Computed values

baddeleyite (zirconium(IV) oxide), defect pair of F in an interstitial position and a N atom occupying an O lattice site (F_{i}–N_{O}), charge -1, spin 1/2, on the O site with 3 Zr at a mean 2.09 Å, about C1 symmetry, nucleus: Zr with 6 O at 2.07 to 2.35 Å, 1 N at 2.13 Å and 1 F at 2.54 Å, 2.13 Å from the atom with the most spin | r²SCAN on HSE06 geometries (remark: this charge is never the stable one; the isotropic part is numerically unsure by about 3 MHz; the isotropic part lacks core polarization; in a test radical the isotropic part was over 25% off the all-electron value) | a_iso(⁹¹Zr) -1.32 MHz